Computed values

compound, symmetry, case, functional, remark, result
the third transition state in the aqueous cleavage of the Si-Si bond of Si(OSiH3)3-SiH3 (a cluster model of silicon under its native oxide) by HF2⁻, -, "3 further explicit waters, etchant at 1 mol/L, associative path; at this point: 2 H transfers", B3LYP-D4/C-PCM, -, length of the Si–Si bond to the leaving group 4.070 angstrom; magnitude of the imaginary frequency ν‡ 474 cm-1
β-gallium oxide, C2/m, "Au-for-Ga substitution, Wyckoff letter i, multiplicity 4, bonded to 6 O, mean bond length 2.00 Å", DFT (r2SCAN), the spin is unsure, "number of unpaired electrons per defect of charge +2 0.0; number of unpaired electrons per defect of charge +1 1; number of unpaired electrons per defect of charge -1 1; number of unpaired electrons per defect of charge -2 0.0; local magnetic moment on the Au atom in charge state +1, within its PAW sphere 0.37 μ_B; local magnetic moment on the Au atom in charge state -1, within its PAW sphere 0.55 μ_B"
ruthenium, P6₃/mmc, "bound vacancy–carbon pair, vacancies in thermal equilibrium, CH₄ and H₂ partial pressures of 1 bar each, neglecting compound formation", DFT (r2SCAN), not checked against measurements, common logarithm of the equilibrium C-to-host atom ratio in solid solution at 100 °C -53.7; common logarithm of the equilibrium C-to-host atom ratio in solid solution at 400 °C -27.1; common logarithm of the equilibrium C-to-host atom ratio in solid solution at 800 °C -14.4
first activated complex formed as HF splits the vanadium–oxygen bond of VO(OH)₂-OVO(OH)₂ (a cluster mimicking V₂O₅) in aqueous solution, -, "3 further explicit waters, etchant at 1 mol/L, a path on which the metal first binds the new group; at this point: V-F forms", ωB97M-V/SMD//B3LYP-D4, -, V-O WBO (bond to leaving group) 0.79; IAO partial charge of the central V 1.50 e; charge of the departing O atom in the intrinsic atomic orbital basis -0.72 e; Wiberg bond index (WBI) for the incipient V–F bond 0.09
nitrogen incorporated in place of oxygen in an amorphous In-Zn-O network (In-to-Zn ratio of 1 to 1), -, "site: O, original neighbors: Zn 1.92 Å, Zn 1.96 Å, Zn 2.04 Å, In 2.21 Å, Fermi level: CBM, reference states: ½N₂ and ½O₂", DFT (r2SCAN), "a learned potential made the glass; not checked against measurements, and a related check on crystals missed; a single hole may be bound too weakly; one site in one model", formation energy in charge state 0 4.53 eV
gaseous SnMe2(SiH3), -, name: dimethyl(silyl)tin, ωB97X-D3(BJ), -, Sn partial atomic charge (Hirshfeld) 0.28 e; q_Hirshfeld per Me ligand -0.11 e; silyl Hirshfeld charge -0.06 e; Sn Hirshfeld spin population 0.72; Hirshfeld spin on each CH₃ ligand 0.07; Hirshfeld spin population on the SiH₃ ligand 0.13
NiSi, Pnma, "free-standing 1.17 nm thick (010) film, 7 atomic layers, with 3.5 N atoms/nm² adsorbed in an ordered layer on the top face", RPBE on rescaled r2SCAN geometries, this method missed its lab check on elements' work functions, work function Φ averaged over both faces 4.58 eV
reaction TaI5(g) + 7/3 [AlI3]2(g) + 7 H2(g) → Al3Ta(s) + 5/3 AlI3(g) + 14 HI(g), -, -, r2SCAN+rVV10//rev-vdW-DF2, "this method missed its lab check, putting depositions too far uphill", ΔE_elec of reaction 13.25 eV; Gibbs free energy change at 200 °C for gaseous reactants and products each at 1 bar 8.88 eV; Gibbs free energy change at 300 °C for gaseous reactants and products each at 1 bar 8.08 eV; Gibbs free energy change at 400 °C for gaseous reactants and products each at 1 bar 7.29 eV